Calculations on an O atom (neighbours Ga at 2.03 Å (which has 5 O), In at 2.04 Å (4 O), In at 2.22 Å (6 O); 2.34 Å from the defect) at an O vacancy (charge +2; the missing O was bonded to 2 In and 1 Ga; nearest metals In at 2.3 Å, In at 2.5 Å, Ga at 3.0 Å, In at 3.2 Å and Ga at 3.4 Å) in glassy InGaZnO4 (1 eV broadening, energies calibrated against the measured ZnO peak) with r2SCAN with a full core hole (remark: not checked against measurements; a learned potential made the glass) yield an O K-edge XAS peak cross-section (1st of 4 peaks) of 0.79 Mb, a σ_abs at O K-edge peak 2 of 4 of 0.98 Mb, a σ_peak (O K-edge XAS, peak 3 of 4) of 0.61 Mb and a cross section at the 4th of 4 maxima in the O K-edge XANES of 0.61 Mb.